First-principles data

Formula & Case & Functional & Remark & Result \\
\hline
the reaction AlCl4* → AlCl3* + Cl* on Al/Ir-terminated IrAl(110) & - & RPBE//rev-vdW-DF2 & this method puts whole depositions too far uphill & Δ$_{r}$E for separately adsorbed species -0.47 eV \\
reaction Ir(MeCp)(cod)* + O* → Ir(cyclo[C(CH2)CHCHCHCH])(cod)* + OH* on Ir(111) & cod: 1,5-cyclooctadiene & RPBE//rev-vdW-DF2 & this method puts whole depositions too far uphill & Δ$_{r}$E for separately adsorbed species -1.27 eV \\
amorphous Ta2O5 with 4.7 OH per nm² & reaction Hf(NEtMe)4 → Hf(NEtMe)3* + NEtMe* (Hf(NEtMe)4 = tetrakis(ethylmethylamido)hafnium), 1.27 nm² cell & rev-vdW-DF2//r2SCAN+rVV10 & not checked against measurements; one patch of a glass that a learned potential made; other bonds change too; the slab has a lower form & ΔE$_{r}$ for forming the adsorbed products from the non-interacting reactants, with the surface annealed -1.58 eV \\
hydroxylated m-ZrO$_{2}$($\bar{1}$11) with 4.5 bridging OH/nm² & reaction O-H* + Ru(tmm)(CO)3 → O-Ru(CO)3(tmm·H)* (Ru(tmm)(CO)3 = tricarbonyl(trimethylenemethane)ruthenium) at a full inhibitor layer of butanethiol (bound by BuSH + OH* → C4H9S* + H2O; 3.0 per nm²), less one molecule per cell,, slab cell with a surface area of 1.33 nm² & rev-vdW-DF2//r2SCAN+rVV10 & not checked against measurements; other bonds change too & reaction energy before product desorption, relative to the separated reactants -0.04 eV \\
a-TiO$_{2}$ slab with 4.1 surface OH per nm² & reaction [C5H5N]H* + Hf(NMe2)4 → [C5H5N]Hf(NMe2)3* + HNMe2 (Hf(NMe2)4 = tetrakis(dimethylamido)hafnium) at a full inhibitor layer of pyridine (bound by pyridine + H* → C5H6N*; 1.4 per nm²), slab cell with a surface area of 1.46 nm² & optB88-vdW//r2SCAN+rVV10 & not checked against measurements; one patch of a glass that a learned potential made; the reference layer relaxed to a lower form & reaction energy before product desorption, relative to the separated reactants -1.93 eV; overall energy change of reaction from isolated reactants to isolated products -1.46 eV \\
organosilicate glass (SiCOH) with two methyl groups to three Si (modelled as Si27C18O45H54) & reaction Si-O + H2S → Si-SH + H-O of one molecule with one Si-O bond, at one 1.62 Å bond picked as typical, with the attacked Si bonded to 3 O and 1 C, and the leaving O to 2 Si at an angle of 150° to the bond & rev-vdW-DF2 on r2SCAN+rVV10 geometries & the same calculation in r2SCAN+rVV10 missed its lab check on reaction energies; the glass is a bond-switching model & reaction energy relative to the gas-phase molecule and the pristine glass (negative = exothermic) 0.92 eV \\
bare Mo(110) & reaction Hf(NMe2)4 → Hf(NMe2)3* + NMe2* (Hf(NMe2)4 = tetrakis(dimethylamido)hafnium) at a full inhibitor layer of pyridine (bound by pyridine → C5H4N* + ½ H2; 4.6 per nm²), 1.54 nm² cell & optB88-vdW//r2SCAN+rVV10 & not checked against measurements & reaction energy before product desorption, relative to the separated reactants 1.00 eV \\
the reaction Al(C2H5)2* → Al(C2H5)* + C2H5* on Al/Rh-terminated RhAl(110) & - & optB88-vdW//rev-vdW-DF2 & this method puts whole depositions too far uphill & Δ$_{r}$E for separately adsorbed species -0.22 eV \\
Ir(CH$_{2}$CHCH$_{2}$)(CH$_{2}$CCH$_{2}$)* → Ir(CH$_{2}$CHCH$_{2}$)* + CH$_{2}$CCH$_{2}$* reaction on silicon-terminated IrSi(011) (axes b < a < c) & - & r2SCAN+rVV10//rev-vdW-DF2 & this method puts whole depositions too far uphill & Δ$_{r}$E for separately adsorbed species 0.24 eV \\
amorphous Al2O3 & reaction Al-O + HCl → Al-Cl + H-O of one molecule with one Al-O bond, at one 1.77 Å bond picked for a low transition state, with the attacked Al bonded to 4 O, and the leaving O to 3 Al at angles of 91° and 138° to the bond & r2SCAN on r2SCAN+rVV10 geometries & the same calculation in r2SCAN+rVV10 missed its lab check on reaction energies; a learned potential made the glass; other bonds change too; the search is unsure in glasses with a metal; the molecule falls apart with next to no barrier; the attacked bond doesn't fully break & reaction energy relative to the gas-phase molecule and the pristine glass (negative = exothermic) 0.17 eV \\
CHNH* → CNH* + H* on Co/Si-terminated CoSi$_{2}$(110) & - & RPBE//rev-vdW-DF2 & not checked against measurements & Δ$_{r}$E for separately adsorbed species 0.71 eV \\
otherwise pristine Si(001)-2×1 surface except for one Ge atom located just underneath the site & reaction SiH2Cl* → SiH2* + Cl* (decomposition of an adsorbed fragment; the group's Cl moves to a surface Si atom that is three or more bonds from its site, and its Si atom bonds to a surface Si atom that is two bonds from its site) at the two atoms of one dimer (Si-SiH2Cl and Si-Cl), lateral cell area of 2.36 nm² & HSE06-D3(BJ)//r2SCAN+rVV10 & not checked against measurements & E$_{rxn}$ to the product, at the best site located -0.86 eV \\
surface reaction cyclo[CCH(O)CHCHCHCH](ads) → cyclo[CCCH(O)CHCHCH](ads) + H(ads) on Ru(10$\bar{1}$1) & - & r2SCAN+rVV10//rev-vdW-DF2 & not checked against measurements & Δ$_{r}$E for separately adsorbed species -0.09 eV \\
ligand-elimination step CuCl* + Si* → Cu* + SiCl* on Cu(111) & - & RPBE//rev-vdW-DF2 & this method puts whole depositions too far uphill & Δ$_{r}$E for separately adsorbed species -0.47 eV \\
MoO$_{2}$Cl$_{2}$* → MoOCl$_{2}$* + O* on the Mo/Si-terminated (110) surface of tetragonal MoSi$_{2}$ & - & r2SCAN+rVV10//rev-vdW-DF2 & this method puts whole depositions too far uphill & Δ$_{r}$E for separately adsorbed species -0.39 eV \\
*SiCl$_{2}$N(C(CH$_{3}$)(NCH$_{3}$))(CH$_{3}$) → *SiClN(C(CH$_{3}$)(NCH$_{3}$))(CH$_{3}$) + *Cl on δ-Ni$_{2}$Si(100) (Ni-term., b < a < c) & - & optB88-vdW//rev-vdW-DF2 & not checked against measurements & Δ$_{r}$E for separately adsorbed species -0.18 eV \\